compound  system  functional  isotropic part of the nitrogen-14 hyperfine tensor [MHz]  dipolar hyperfine coupling T of ¹⁴N (A∥ = A_iso + 2T) [MHz]  C_Q(¹⁴N) [MHz]  Voronoi spin population of the atom [electrons]
wurtzite AlN  antimony dopant on a nitrogen site, charge -1, spin 1/2, about Cs symmetry, nucleus: N with 4 Al at 1.86 to 1.92 Å, 1.92 Å from the atom with the most spin, mean of 2 alike  DD-PBE0 on HSE06 geometries  36.9  2.21  -1.04  0.057